Calculated properties

compound  space group  system  method  remark  result
rhombohedral BaSrZnAl  R3m  -  r2SCAN+rVV10  -  formation energy -0.2 eV/atom
orthorhombic YCrS₃(121) surface  Pnma  3 S termination above S, from the bulk band edges  r2SCAN  -  IP 6.3 eV
monoclinic SnTa₂O₆(100) surface  C2/c  half a plane of Sn termination above O  r2SCAN  -  surface energy σ 0.5 J/m2
monoclinic YP₅  P2₁/m  Si at the P position, Wyck. 4f, x/a = 0.38, y/b = 0.59, z/c = 0.05  DD-RSH-CAM  -  acceptor ionization energy (0/−) 0.19 eV; (0/−) thermodynamic transition level below the conduction band edge 0.45 eV
Zn3BeS4  I-42m  S vacancy  DD-RSH-CAM  further charges may be stable  (2+/0) thermodynamic transition level above the valence band edge 1.93 eV; (2+/0) thermodynamic transition level below the conduction band edge 2.75 eV; (0/2−) thermodynamic transition level above the valence band edge 4.03 eV; (0/2−) thermodynamic transition level below the conduction band edge 0.65 eV
MnSn2  I4/mcm  (110) surface, ending in 2 Sn over Sn and, on the other side, ending in Sn over 2 Mn  r2SCAN  -  averaged surface energy E_surf 0.68 J/m2; half the trace of the mean surface stress tensor (tensile positive) 0.5 N/m
4H-SiC  -  Sc at the Si position neighboring As at the Si position  HSE06  shallow levels aren't counted  max. stable charge state 1 e; q_min (most negative stable charge) 0 e
monoclinic PdSe₂O₅(310) surface  C2/c  Se (out of SeO₂) termination above 2 O, O, 2 O (out of SeO₂) and Pd₂Se₂, from the bulk band edges  r2SCAN+rVV10  -  IP 5.4 eV